Computed values

An O atom (bonded to 1 In, 2 Ga and 1 Zn; 3.89 Å from the defect) at interstitial H (charge -1; as H on metal; nearest metals Ga at 1.8 Å, In at 2.0 Å, Ga at 2.9 Å, In at 2.9 Å and In at 3.0 Å) in am-InGaZnO₄ was studied in DFT-r2SCAN (remark: such values missed their lab check; a learned potential made the glass; usually not the lowest form at this charge), where its C_Q(¹⁷O) equals 3.41 MHz and its asymmetry parameter of the nuclear quadrupole interaction equals 0.35.